{"formula": "AuCs₂Sb", "sg": "Cmcm", "case": "As dopant on a Sb site, 1-in-8 replacement", "xc": "LDA", "calculated widest band gap in the vicinity of the Fermi level [eV]": 0.922, "calculated highest occupied to lowest unoccupied eigenvalue gap [eV]": 0.922}